- amorphous Si3N4 with 4.3 NH2 and 4.3 NH per nm², reaction N-H* + SiHCl3 → N-SiHCl2* + HCl, 1.16 nm² cell: optB88-vdW//r2SCAN+rVV10 (remark: r2SCAN+rVV10 missed its lab check on barriers; a lower path may exist; an adduct forms first, over the path's highest saddle; its edge-sharing tetrahedra may be unusually reactive; one patch of a glass that a learned potential made; the slab has a lower form) transition-state energy (relative to the separated reactants, after an earlier step) -0.42 eV, transition-state energy of an earlier step on adsorption (relative to the separated reactants) -0.31 eV
- bare W(110) surface, reaction MoOCl4 → MoOCl3* + Cl* at a full inhibitor layer of butanethiol (bound by BuSH → C4H9S* + ½ H2; 6.1 per nm²), 1.48 nm² cell: r2SCAN+rVV10 (remark: not checked against measurements; the inhibitors move aside, over an unknown barrier; the top may be a constrained point on the way into the layer) TS energy relative to separated reactants 0.46 eV
- bare TiN(100), reaction [C2H5S]* + Mo(CO)6 → [C2H5S]Mo(CO)5* + CO at a full inhibitor layer of ethanethiol (bound by EtSH → C2H5S* + ½ H2; 5.0 per nm²), less one molecule per cell,, 1.78 nm² cell: rev-vdW-DF2//r2SCAN+rVV10 (remark: not checked against measurements) TS energy relative to separated reactants 0.53 eV, activation barrier from the adsorbed state 0.93 eV
- hydroxylated hexagonal La2O3(0001), with 10.0 OH per nm², reaction MoCl5 → MoCl4* + Cl* at a full inhibitor layer of aniline (bound by aniline + OH* → C6H6N* + H2O; 3.3 per nm²), 1.20 nm² cell: HSE06-D3(BJ)//r2SCAN+rVV10 (remark: not checked against measurements; a higher saddle may lie on the way; an unconfirmed saddle; other bonds change too; the inhibitors move aside, over an unknown barrier; the slab has a lower form; the surface has many forms, and lower ones may exist) TS energy relative to separated reactants -0.68 eV, ΔETS, inhibited minus uninhibited surface, each at its best site 3.94 eV
- bare c-TaN(100) (distorted), reaction MoO2Cl2 → MoO2Cl* + Cl* at a full inhibitor layer of aniline (bound by aniline → C6H6N* + ½ H2; 3.9 per nm²), less one molecule per cell,, 1.54 nm² cell: optB88-vdW//r2SCAN+rVV10 (remark: not checked against measurements; from a constrained structure, not a true saddle; its electronic state is in doubt; the ideal slab's distortion is peculiar to this cell) TS energy relative to separated reactants -4.76 eV, activation barrier from the adsorbed state 0.66 eV, ΔETS, inhibited minus uninhibited surface, each at its best site 0.31 eV
- silicon (100)-(2×1) surface in which every dimer carries one OH group and one hydrogen atom (OH always on the same side of the row), reaction Si-H* + Ru(tmm)(CO)3 → Si-Ru(CO)3(tmm·H)* (Ru(tmm)(CO)3 = tricarbonyl(trimethylenemethane)ruthenium) at a full inhibitor layer of (dimethylamino)trimethylsilane (bound by SiMe3(NMe2) + H* → SiC3H9* + C2H7N; 3.4 per nm²), less one molecule per cell,, 1.18 nm² cell: r2SCAN+rVV10 (remark: not checked against measurements) TS energy relative to separated reactants 2.25 eV, activation barrier from the adsorbed state 3.01 eV, ΔETS, inhibited minus uninhibited surface, each at its best site 1.16 eV, energy of the adsorbed products relative to the separated reactants 0.82 eV
- bare Ru(0001), reaction Ru(acac)3 → C15H20O6Ru* + H* (by C-H scission; Ru(acac)3 = tris(acetylacetonato)ruthenium) at a full inhibitor layer of acetic acid (bound by AcOH → C2H3O2* + ½ H2; 7.6 per nm²), less one molecule per cell,, 1.57 nm² cell: optB88-vdW//r2SCAN+rVV10 (remark: not checked against measurements) TS energy relative to separated reactants 0.22 eV, activation barrier from the adsorbed state 1.60 eV, ΔETS, inhibited minus uninhibited surface, each at its best site 2.94 eV, energy of the adsorbed products relative to the separated reactants -0.14 eV
- non-crystalline SiO2 with 4.1 surface OH groups per square nanometer, reaction O-H* + Ir(MeCp)(chd) → O-Ir(MeCp)(chd·H)* (Ir(MeCp)(chd) = (1,3-cyclohexadiene)(methylcyclopentadienyl)iridium) at a full inhibitor layer of (dimethylamino)trimethylsilane (bound by SiMe3(NMe2) + H* → SiC3H9* + C2H7N; 2.8 per nm²), less one molecule per cell,, 1.45 nm² cell: rev-vdW-DF2//r2SCAN+rVV10 (remark: not checked against measurements; one patch of a glass that a learned potential made; the slab has a lower form) TS energy relative to separated reactants 1.61 eV, activation barrier from the adsorbed state 2.24 eV, ΔETS, inhibited minus uninhibited surface, each at its best site 1.64 eV, energy of the adsorbed products relative to the separated reactants 0.75 eV
- non-crystalline HfO2 with 6.7 surface OH groups per square nanometer, reaction O-[C3H9Si]* + ZrCl4 → O-ZrCl3* + [C3H9Si]Cl at a full inhibitor layer of (dimethylamino)trimethylsilane (bound by SiMe3(NMe2) + H* → SiC3H9* + C2H7N; 2.5 per nm²), less one molecule per cell,, 1.19 nm² cell: r2SCAN+rVV10 (remark: not checked against measurements; one patch of a glass that a learned potential made) TS energy relative to separated reactants 0.03 eV, activation barrier from the adsorbed state 2.27 eV, energy of the adsorbed products relative to the separated reactants -1.02 eV, overall reaction energy, separated reactants to separated products -0.53 eV
- bare Co(0001) surface, reaction [C5H7O2]* + CoCp(CO)2 → [C5H7O2]Co(C5H5)(CO)* + CO (CoCp(CO)2 = dicarbonyl(cyclopentadienyl)cobalt) at a full inhibitor layer of acetylacetone (enol) (bound by Hacac → C5H7O2* + ½ H2; 2.7 per nm²), less one molecule per cell,, 1.47 nm² cell: r2SCAN+rVV10 (remark: not checked against measurements; from a constrained structure, not a true saddle) TS energy relative to separated reactants -1.35 eV, activation barrier from the adsorbed state 0.93 eV
- bare Cu(111) surface, reaction Ru(tmm)(CO)3 → Ru(tmm)(CO)2* + CO* (Ru(tmm)(CO)3 = tricarbonyl(trimethylenemethane)ruthenium) at a full inhibitor layer of 1-hexene (bound by BuCHCH2 → C6H11* + ½ H2; 2.7 per nm²), 1.48 nm² cell: r2SCAN+rVV10 (remark: not checked against measurements; the inhibitors move aside, over an unknown barrier; the top may be a constrained point on the way into the layer) TS energy relative to separated reactants 0.14 eV, ΔETS, inhibited minus uninhibited surface, each at its best site 0.77 eV
- bare TiSi2(001) in the C54 phase, reaction Hf(MeCp)2Me(OMe) → C14H19HfO* + H* (by C-H scission; Hf(MeCp)2Me(OMe) = methoxo(methyl)bis(methylcyclopentadienyl)hafnium), 1.57 nm² cell: RPBE//r2SCAN+rVV10 (remark: r2SCAN+rVV10 missed its lab check on barriers; the saddle may be that of another motion; the slab has a lower form) TS energy relative to separated reactants 1.14 eV, largest step barrier relative to a minimum on the path 0.76 eV
- wurtzite ZnO(0001) surface hydroxylated with 5.6 OH/nm² at bridging sites, reaction Hf(NMe2)4 → Hf(NMe2)3* + NMe2* (Hf(NMe2)4 = tetrakis(dimethylamido)hafnium) at a full inhibitor layer of aniline (bound by aniline + OH* → C6H6N* + H2O; 4.9 per nm²), less one molecule per cell,, 1.44 nm² cell: r2SCAN+rVV10 (remark: not checked against measurements; from a constrained structure, not a true saddle; the polar slab has an unscreened field) TS energy relative to separated reactants 3.15 eV, activation barrier from the adsorbed state 3.84 eV, ΔETS, inhibited minus uninhibited surface, each at its best site 6.17 eV
- pristine Si–Co–Si trilayer-terminated CoSi2(111), reaction Hf(NMe2)4 → C8H23HfN4* + H* (by C-H scission; Hf(NMe2)4 = tetrakis(dimethylamido)hafnium) at a full inhibitor layer of aniline (bound by aniline → C6H6N* + H*; 3.6 per nm²), 1.10 nm² cell: rev-vdW-DF2//r2SCAN+rVV10 (remark: not checked against measurements; from a constrained structure, not a true saddle) TS energy relative to separated reactants 3.33 eV, activation barrier from the adsorbed state 3.98 eV, ΔETS, inhibited minus uninhibited surface, each at its best site 5.25 eV
- amorphous MoO3 with 4.1 OH per nm² (a model of molybdenum's native oxide), reaction Ru(tmm)(CO)3 → Ru(tmm)(CO)2* + CO (Ru(tmm)(CO)3 = tricarbonyl(trimethylenemethane)ruthenium) at a full inhibitor layer of butanethiol (bound by BuSH + OH* → C4H9S* + H2O; 4.1 per nm²), less one molecule per cell,, 1.46 nm² cell: HSE06-D3(BJ)//r2SCAN+rVV10 (remark: not checked against measurements; from a constrained structure, not a true saddle; one patch of a glass that a learned potential made) TS energy relative to separated reactants 1.56 eV, activation barrier from the adsorbed state 2.27 eV, ΔETS, inhibited minus uninhibited surface, each at its best site 0.52 eV
- amorphous WO3 with 4.1 × 10¹⁴ OH/cm² (model of W native oxide), reaction O-H* + MoCl5 → O-MoCl4* + HCl at a full inhibitor layer of ethanol (bound by EtOH + OH* → C2H5O* + H2O; 3.4 per nm²), 1.46 nm² cell: HSE06-D3(BJ)//r2SCAN+rVV10 (remark: not checked against measurements; a surface atom is drawn up, over an unknown barrier; from a constrained structure, not a true saddle; one patch of a glass that a learned potential made; the products lie above the transition state) TS energy relative to separated reactants -0.47 eV, ΔETS, inhibited minus uninhibited surface, each at its best site -0.22 eV